DFT results

When Zr3P [P42/n, no. 86] is calculated with GGA-PBEsol, the modulus of elasticity in shear is 69 GPa and the modulus of elasticity in tension is 177 GPa. We ran r²SCAN on Gd2OS2 [Pnma] and found that its modulus of elasticity in shear is 37 GPa and its modulus of elasticity in tension is 95 GPa. We ran r²SCAN on Al2GaFe3 [Pmmm, no. 47] and found that its modulus of elasticity in shear is 83 GPa and its modulus of elasticity in tension is 208 GPa. When Ga2Ni3Nd [P-62m, no. 189] is calculated with r²SCAN, the modulus of elasticity in shear is 44 GPa and the modulus of elasticity in tension is 117 GPa. We ran r²SCAN on Ni2Pd13 [P-1] and found that its modulus of elasticity in shear is 58 GPa and its modulus of elasticity in tension is 156 GPa. When Y4TeS2 [R-3m, no. 166] is calculated with r²SCAN, the modulus of elasticity in shear is 40 GPa and the modulus of elasticity in tension is 102 GPa. We ran r²SCAN on AlLiGeSe4 [I-4, no. 82] and found that its modulus of elasticity in shear is 18 GPa and its modulus of elasticity in tension is 44 GPa. When Hf2Ta3Si4 [Pnma] is calculated with r²SCAN, the modulus of elasticity in shear is 116 GPa and the modulus of elasticity in tension is 290 GPa. When ZnSnAsP [I212121] is calculated with r²SCAN, the modulus of elasticity in shear is 39 GPa and the modulus of elasticity in tension is 99 GPa. We ran r2SCAN+rVV10 on Hf2SiAsTe2 [P-4m2, no. 115] and found that its modulus of elasticity in shear is 37 GPa and its modulus of elasticity in tension is 89 GPa. We ran r²SCAN on Cu8AuB7C32N32 [P-42m, no. 111] and found that its modulus of elasticity in shear is 7 GPa and its modulus of elasticity in tension is 21 GPa. When Sn2SiO6 [C2/c, no. 15] is calculated with r²SCAN, the modulus of elasticity in shear is 18 GPa and the modulus of elasticity in tension is 47 GPa. When GdCuZn2 [Cmcm] is calculated with r²SCAN, the modulus of elasticity in shear is 32 GPa and the modulus of elasticity in tension is 85 GPa. We ran r2SCAN+rVV10 on Bi8Ag3S13 [C2/m, no. 12] and found that its modulus of elasticity in shear is 19 GPa and its modulus of elasticity in tension is 52 GPa. When Cu2IrSc3 [P-3m1, no. 164] is calculated with r²SCAN, the modulus of elasticity in shear is 48 GPa and the modulus of elasticity in tension is 127 GPa. When MoHfSi [P-62m, no. 189] is calculated with r²SCAN, the modulus of elasticity in shear is 102 GPa and the modulus of elasticity in tension is 259 GPa.